Calculated properties

At the r2SCAN level, Bi4Co2O9 [P1] shows a largest atomic magnetic moment of 2.65 μ_B, a net magnetization of 0.00 T and a lowest energy among non-FM spin configurations, referenced to FM of -263 meV per magnetic atom.
According to r2SCAN, Hg3IrO6 [R-3c] has a K_0 of 42 GPa.
At the r2SCAN level, Sr3Nb2CS4 [Pm] shows an average volume per atom of 22.5 Å3/atom.
At the r²SCAN+rVV10 level, La2Pd2S5 [No. 63] shows an enthalpy of formation of -1.58 eV per atom.
At the r2SCAN level, Ir2OsO6 [Pbcn] shows a largest atomic magnetic moment of 0.83 μ_B, a net magnetization of 0.00 T, an unsigned degree of spin polarisation at E_F of 0.00 % and a lowest energy among non-FM spin configurations, referenced to FM of -39 meV per magnetic atom.
According to r2SCAN, YPt7In2 [No. 139] has an average volume per atom of 18.7 Å3/atom.
At the HSE06 level, beta-germanium(IV) nitride shows a calculated E_g (direct) of 3.70 eV.
At the r²SCAN+rVV10 level, In2UO6 [No. 60] shows a K_0 of 154 GPa.